Simulation summary

Calculations on Y<sub>2</sub>Cu<sub>2</sub>Zn (Immm) (in the Y<sub>2</sub>Pt<sub>2</sub>Zn lattice) with DFT-r2SCAN yield a density of states within about 0.2 eV of the Fermi level of 0.731 states/eV per atom, a Drude plasma energy (mean over directions) of 4.233 eV and a resistivity times mean free path, ρλ (mean over directions) of 13.13 10⁻¹⁶ Ω m². With DFT-HSE06, we obtain for SnHg2Cd2S5 (Imm2) a computed band gap of 0.90 eV.